First-principles data

Compound; Symmetry; Method; Electronic density of states near the Fermi level (within about 0.2 eV) [states/eV per atom]
LaIr2B2C; I4/mmm, no. 139; HSE; 0.313